r²SCAN+rVV10 predicts that the reaction Si3H8(g) → SiH(SiH3)2* + H* (dissociative adsorption) at the two atoms of one dimer (bare Si and bare Si) on otherwise H-terminated Si(001)-(2×1) (lateral cell area of 2.36 nm²) (remark: this method missed its lab check on barriers) has an activation barrier (from the adsorbed state) of 0.25 eV, a transition-state energy (relative to the separated reactants) of -0.35 eV, a reverse barrier of 2.34 eV and an overall barrier (largest rise from any state to a later one) of 0.25 eV. r²SCAN+rVV10 with PBEsol's Born charges and ε∞ predicts that anatase TiO2 with 1 Ga for Ti and 1 V for Ti in 8 formula units (lowest arrangement found, stress-free, space group P-42m, the ideal anatase cell's axes a ≤ b, single domain at 0 K and fixed strain) (remark: this method missed its lab check) has a permittivity between fields of ±1 MV/cm (along b) of 64.3, a polarization induced by 1 MV/cm (along b) of 5.61 μC/cm² and an energy density stored at 1 MV/cm (along b) of 2.71 J/cm³. DD-RSH-CAM predicts that interstitial Cu in B4C (space group Cm) (remark: a lower state may be missing; less sure for a partly filled d or f shell; this method missed its lab check) has a transition level above valence band (+1/-1) of 3.06 eV and a transition level below conduction band (+1/-1) of 0.95 eV. HSE06 (relaxed in HSE06) gives a-Ga₂O₃ containing one V_O (remark: a learned potential made the glass; not checked against measurements; the RPA puts such levels lower in energy) a standard deviation over sites of the transition level (+2/0) of 0.39 eV, a standard deviation over sites of the transition level (+2/0, after any downhill hop at each charge) of 0.30 eV and a standard deviation over sites of the transition level (+2/0, with both charges kept at one site) of 0.35 eV. optB88-vdW//rev-vdW-DF2 gives the reaction SiH₄(a) → SiH₃(a) + H(a) on RhSi(011) in the MnP structure with Si termination (axes b < a < c) (remark: the same calculation in rev-vdW-DF2 missed its lab check) an activation barrier from the adsorbed reactant of 0.05 eV and an energy of the transition state relative to the gas-phase reactant of -0.32 eV. r2SCAN meta-GGA predicts that a vacancy of In next to interstitial H in bixbyite In2O3 (space group Ia-3) (charge -2, on the In site with 6 O at 2.13 to 2.23 Å) (remark: such values missed their lab check, which had only other elements) has an initial-state In 3d binding-energy shift from the perfect crystal (one atom 3.1 Å from the defect's centre) of -0.59 eV, an initial-state In 3d binding-energy shift from the perfect crystal (mean over 2 atoms 3.3 Å from the defect's centre) of -0.37 eV, an initial-state In 3d binding-energy shift from the perfect crystal (one atom 3.5 Å from the defect's centre, the lower in value of 2 sorts there) of -0.87 eV, an initial-state In 3d binding-energy shift from the perfect crystal (one atom 3.5 Å from the defect's centre, the higher in value of 2 sorts there) of -0.65 eV, an initial-state In 3d binding-energy shift from the perfect crystal (one atom 3.6 Å from the defect's centre) of -0.94 eV and an initial-state In 3d binding-energy shift from the perfect crystal (one atom 3.8 Å from the defect's centre, the lower in value of 2 sorts there) of -1.01 eV. transition-state theory on r²SCAN+rVV10 gives methoxo(methyl)bis(methylcyclopentadienyl)hafnium adsorbed on a full inhibitor layer of aniline (bound by aniline → C6H6N* + ½ H2; 2.0 per nm²) on clean W(110) surface (surface cell area 1.48 nm², p = 10 Pa) (remark: not checked against measurements; with estimated vibrations) a log10 of the equilibrium fractional coverage by the intact molecule, ignoring reactions (250 °C) of -4.9. transition-state theory on HSE06-D3(BJ)//r²SCAN+rVV10 gives the reaction O-H* + Ta(NMe2)5 → O-Ta(NMe2)4* + HNMe2 (Ta(NMe2)5 = pentakis(dimethylamido)tantalum) at a full inhibitor layer of bis(dimethylamino)dimethylsilane (bound by SiMe2(NMe2)2 + H* → SiC4H12N* + C2H7N; 2.1 per nm²) on amorphous SiO₂ with 4.1 OH/nm² (surface cell area 1.45 nm², p = 10 Pa) (remark: not checked against measurements; an unconfirmed saddle; one patch of a glass that a learned potential made; the slab has a lower form; with estimated vibrations) a Arrhenius activation energy of the reaction from the adsorbed state (250 °C) of 1.50 eV, a log10 of the rate constant of the reaction from the adsorbed state in s⁻¹ (250 °C) of -4.5, a log10 of the reverse rate constant in s⁻¹ (250 °C) of 9.8 and a log10 of the reaction probability per collision (250 °C) of -16.8. RPBE + Boltzmann transport with electron-phonon scattering gives LaAu₂ (space group P6/mmm) (remark: the same calculation in r2SCAN missed its lab check on Hall coefficients for a constant mean free path; the lattice has imaginary phonons at 295 K in one or more functionals; the phonons aren't converged) an ordinary weak-field Hall coefficient at 295 K (negative if electron-like) (field along a) of 0.393 ×10⁻¹⁰ m³/C, an ordinary weak-field Hall coefficient at 295 K (negative if electron-like) (field along c) of 0.179 ×10⁻¹⁰ m³/C, an ordinary weak-field Hall coefficient at 295 K (negative if electron-like) (averaged over directions) of 0.322 ×10⁻¹⁰ m³/C and a phonon-limited Hall mobility at 295 K (from the means over directions) of 0.95 cm²/(V s). LAK predicts that CaCu₄Al₈ (space group I4/mmm) (r2SCAN-optimized geometry) has a product ρλ of resistivity and mean free path (constant mean free path, along a) of 18.9 ×10⁻¹⁶ Ω m², a product ρλ of resistivity and mean free path (constant mean free path, along c) of 19.2 ×10⁻¹⁶ Ω m² and a product ρλ of resistivity and mean free path (constant mean free path, from the conductivity's mean over directions) of 19.0 ×10⁻¹⁶ Ω m². r²SCAN+rVV10 predicts that Al-doped polar orthorhombic ZrO₂ (Pca2₁) with Al on 6.25% of cation sites and charge-compensating vacancies on 1.56% of O sites ((111) thin film under +1% epitaxial strain, equal biaxial, one Zr₃₀Al₂O₆₃ SQS supercell, single-domain, Cartesian 1 along the longest lattice vector of the polar cell, 3 along +P with fluorite as the zero of polarization) has a clamped-ion piezoelectric constant e33 of 0.55 C/m², an internal-strain part of the piezoelectric constant e33 of -1.76 C/m² and a clamped-ion elastic constant C33 of 428 GPa. r²SCAN+rVV10 gives the reaction Si-O + H2O → Si-OH + H-O of one molecule with one Si-O bond in La₂Si₂O₇ in the amorphous state (single site picked for low TS energy, d(Si–O) = 1.61 Å, attacked Si coordination 4 O, leaving O coordination 1 Si + 2 La, angles to the bond at that O = 115°, 144°) (remark: not checked against measurements; a learned potential made the glass; other bonds change too; the search is unsure in glasses with a metal) an energy of the molecule beside the bond before it reacts (relative to the free gas and the empty glass) of -0.48 eV. r2SCAN meta-GGA gives Co on Hf's site in HfZrO4 (space group Pc) (net spin 4 μB at charge -1 and 3 μB at charge -2) (remark: such energies were too low in their lab check) a vertical emission energy if radiative (electron capture at charge -1) of 1.83 eV and a vertical photoionization energy (electron release from charge -2) of 3.69 eV. rev-vdW-DF2 predicts that atomic Si adsorbed on Ru/Si-terminated CsCl-type RuSi(110) has a shortest bond from adsorbate Si to surface Ru of 2.34 Å and a shortest bond from adsorbate Si to surface Si of 2.81 Å. HSE06-D3(BJ)//r²SCAN+rVV10 gives the reaction Ru(tmm)(CO)3 → Ru(tmm)(CO)2* + CO (Ru(tmm)(CO)3 = tricarbonyl(trimethylenemethane)ruthenium) on amorphous WO3 with 4.1 OH per nm² (a model of tungsten's native oxide) (1.46 nm² cell) (remark: r2SCAN+rVV10 missed its lab check on barriers; one patch of a glass that a learned potential made) an activation barrier (from the adsorbed state) of 1.69 eV and a transition-state energy (relative to the separated reactants) of 1.05 eV. r²SCAN+rVV10 predicts that a slab model of the tetragonal HfO₂ (110) surface (P42/nmc, free-standing, 6 cation layers) (Miller indices referred to a 3.6 × 3.6 × 5.2 Å cell, under -3% biaxial strain, clean surfaces) (remark: not checked against measurements; it may have no barrier to the lower form; only metastable) has a mean bond length in cation layer 1 (counted from the surface, mean of both faces) of 2.046 Å, a mean bond length in cation layer 2 (counted from the surface, mean of both faces) of 2.122 Å and a mean bond length in cation layer 3 (counted from the surface, mean of both faces) of 2.135 Å.